DFT results

According to r2SCAN, HfTi2N3 (space group I4/mmm) has a ρ_calc of 8.47 g/cc, a signed distance to the hull of all other phases (positive above) of 26 meV/atom, a crystal binding energy relative to isolated atoms of 6.92 eV per atom and a DOS(EF) of 0.37 per eV per atom.
According to PBEsol, LiSr3NbO6 (space group R-3c) has a ρ_calc of 5.01 g/cc and a signed distance to the hull of all other phases (positive above) of -17 meV/atom.
According to r2SCAN, TaWCoPb (space group P4/nmm) has a ρ_calc of 14.00 g/cc, a signed distance to the hull of all other phases (positive above) of 117 meV/atom, a crystal binding energy relative to isolated atoms of 5.86 eV per atom and a DOS(EF) of 0.41 per eV per atom.
According to r2SCAN, MgIn4Sn2Te5I4 (space group P3m1) has a ρ_calc of 5.12 g/cc, a signed distance to the hull of all other phases (positive above) of 14 meV/atom and a crystal binding energy relative to isolated atoms of 2.73 eV per atom.
According to r2SCAN, Zr19Te21 (space group P31m) has a ρ_calc of 7.23 g/cc, a signed distance to the hull of all other phases (positive above) of 27 meV/atom, a crystal binding energy relative to isolated atoms of 4.92 eV per atom and a DOS(EF) of 0.29 per eV per atom.
According to r2SCAN+rVV10, K3ScF6 (space group Ia-3) has a ρ_calc of 2.52 g/cc and a crystal binding energy relative to isolated atoms of 4.78 eV per atom.
According to r2SCAN, Mg3Hf4Co4Cu3Sb7 (space group Imm2) has a ρ_calc of 8.70 g/cc, a signed distance to the hull of all other phases (positive above) of 30 meV/atom and a crystal binding energy relative to isolated atoms of 4.27 eV per atom.
At the r2SCAN level, CsScF4 (space group Pmmn) shows a ρ_calc of 3.94 g/cc, a signed distance to the hull of all other phases (positive above) of -1 meV/atom and a crystal binding energy relative to isolated atoms of 5.27 eV per atom.
At the r2SCAN+rVV10 level, ordered NaSe0.5S0.5 (space group P-3m1) shows a ρ_calc of 2.85 g/cc, a signed distance to the hull of all other phases (positive above) of 9 meV/atom and a crystal binding energy relative to isolated atoms of 3.01 eV per atom.
At the r2SCAN+rVV10 level, AcBN2 (space group R-3c) shows a ρ_calc of 7.82 g/cc, a signed distance to the hull of all other phases (positive above) of 43 meV/atom and a crystal binding energy relative to isolated atoms of 6.44 eV per atom.
According to r2SCAN, MgTi4C2N3 (space group P3m1) has a ρ_calc of 4.55 g/cc, a signed distance to the hull of all other phases (positive above) of 98 meV/atom, a crystal binding energy relative to isolated atoms of 6.34 eV per atom and a DOS(EF) of 0.13 per eV per atom.
According to r2SCAN, TaNbC (space group Pnma) has a ρ_calc of 11.35 g/cc, a crystal binding energy relative to isolated atoms of 7.96 eV per atom and a DOS(EF) of 0.191 per eV per atom.